First-principles data

We ran r²SCAN+rVV10 on rhombohedral PbSnCl4 in R-3m, #166 and found that its hole mass (harmonic mean over directions) is 2.208 m_e.
We ran WC on SrAl2ZrO6 in P4/mmm and found that its hole mass (harmonic mean over directions) is 0.786 m_e.
We ran PBE on Mg8S7Se in P3m1 (-0.5% uniaxial strain along [0001]) and found that its hole mass (harmonic mean over directions) is 0.695 m_e.
We ran PBEsol on a sheet of MoS2 (+2.4% biaxial strain in its plane) and found that its hole mass (harmonic mean over directions) is 2.233 m_e, its energy relative to the unstrained cell is 16.18 meV/atom and its mean in-plane stress, positive in tension is 3.797 N/m.
We ran GLLB-SC on matlockite PbFCl (ε_biax = +3% in the (001) plane) and found that its hole mass (harmonic mean over directions) is 1.783 m_e.
When orthorhombic BaPbZrHfO6 in Pmm2, #25 is calculated with PBE (remark: doubtful), the hole mass (harmonic mean over directions) is 0.646 m_e.
When orthorhombic BaSrZr2O6 in Amm2, #38 (under uniaxial strain of -0.5% in the [001] direction) is calculated with PBEsol (remark: doubtful), the hole mass (harmonic mean over directions) is 1.299 m_e.
We ran PBE+D3 on rhombohedral Al2TeSe in R3m, #160 and found that its hole mass (harmonic mean over directions) is 0.363 m_e.
We ran PBE on Mg6ZnO7 in R-3m and found that its hole mass (harmonic mean over directions) is 1.694 m_e.
We ran vdW-DF-cx on In4AlP5 in R3m (+2% uniaxial strain along [0001], other dimensions held) and found that its hole mass (harmonic mean over directions) is 0.178 m_e.
We ran LDA+U on Pb3ZrHf2O9 in Cm (remark: doubtful) and found that its hole mass (harmonic mean over directions) is 0.852 m_e.
When BaSrSb4O12 in P2/m (-0.75% biaxial strain in the (001) plane) is calculated with PBE (remark: doubtful), the hole mass (harmonic mean over directions) is 5.359 m_e.
When cubic KSrLaWO6 in F-43m, #216 is calculated with revPBE (remark: doubtful), the hole mass (harmonic mean over directions) is 2.165 m_e.
When trigonal KNaCl2 in P-3m1, #164 (ε_biax = -0.75% in the (0001) plane) is calculated with rev-vdW-DF2, the hole mass (harmonic mean over directions) is 1.374 m_e, the energy relative to the unstrained cell is 0.403 meV/atom and the mean in-plane stress, positive in tension is -0.330 GPa.
We ran GLLB-SC on Hf3Ge3N8 in R3 (remark: doubtful) and found that its hole mass (harmonic mean over directions) is 1.374 m_e.
When rhombohedral CdSnO3 in R32, #155 (under uniaxial strain of +1.5% in the [1-100] direction) is calculated with PBEsol (remark: doubtful), the hole mass (harmonic mean over directions) is 1.629 m_e.
We ran PBE on triclinic In5Ga3O12 in P1, #1 (ε_biax = +2% in the (001) plane) (remark: doubtful) and found that its hole mass (harmonic mean over directions) is 3.175 m_e.
We ran LDA on monoclinic CaSn2CdO4 in Pm, #6 (pressure: 1.5 GPa) (remark: doubtful) and found that its hole mass (harmonic mean over directions) is 1.810 m_e.
We ran PBEsol on orthorhombic SiO2 in C2221, #20 (ε_biax = -3% in the (100) plane) (remark: doubtful) and found that its hole mass (harmonic mean over directions) is 2.489 m_e.
When rhombohedral KLiBrI in R3m, #160 (pressure: 1.5 GPa) is calculated with PBE (remark: doubtful), the hole mass (harmonic mean over directions) is 0.889 m_e.
When rhombohedral Ga3PO7 in R3m, #160 (ε_biax = +2% in the (0001) plane) is calculated with PBE, the hole mass (harmonic mean over directions) is 3.040 m_e.
When Ba2ZrSnO6 in Fm-3m (+3.6% shear strain between [001] and [110]) is calculated with PBEsol (remark: doubtful), the hole mass (harmonic mean over directions) is 1.204 m_e.
We ran PBEsol on Pb2HfZrO6 in I4mm and found that its hole mass (harmonic mean over directions) is 0.559 m_e.
When Sc2AlGa3N6 in Pm is calculated with PBEsol (remark: doubtful), the hole mass (harmonic mean over directions) is 0.519 m_e.
We ran LDA on rhombohedral RbAsF6 in R-3, #148 (remark: doubtful) and found that its hole mass (harmonic mean over directions) is 7.620 m_e.
When rhombohedral SrFe2HfO6 in R3, #146 (ε_biax = +3% in the (0001) plane) is calculated with r²SCAN (remark: doubtful), the hole mass (harmonic mean over directions) is 3.285 m_e and the energy relative to the unstrained cell is 21.58 meV/atom.
We ran PBE on cubic Sr2ZrTiO6 in Fm-3m, #225 and found that its hole mass (harmonic mean over directions) is 1.227 m_e.
We ran LDA on Mg2SnGeO4 in Cm (-3% uniaxial strain along [100]) (remark: doubtful) and found that its hole mass (harmonic mean over directions) is 1.624 m_e.
We ran r²SCAN+rVV10 on trigonal In2O3 in P3121, #152 (ε_biax = +1% in the (11-20) plane) (remark: doubtful) and found that its hole mass (harmonic mean over directions) is 2.010 m_e.
When trigonal Zn2SSe in P3m1, #156 (ε_biax = +0.8% in the (0001) plane) is calculated with r²SCAN, the hole mass (harmonic mean over directions) is 0.400 m_e, the energy relative to the unstrained cell is 1.159 meV/atom and the mean in-plane stress, positive in tension is 1.169 GPa.
When orthorhombic Sc3InN4 in Cmmm, #65 (ε_biax = +2.4% in the (001) plane) is calculated with WC, the hole mass (harmonic mean over directions) is 0.351 m_e.
When rhombohedral GeSi6C7 in R3m, #160 (under uniaxial strain of +0.5% in the [11-20] direction) is calculated with GFN1-xTB (tight binding), the hole mass (harmonic mean over directions) is 0.918 m_e.